Computed values

ZnBe2Te3 (Cmc21); HSE06 hybrid DFT; theoretical E_g^dir 2.98 eV; density 5.30 g cm⁻³; energy relative to the most stable decomposition products 14 meV/atom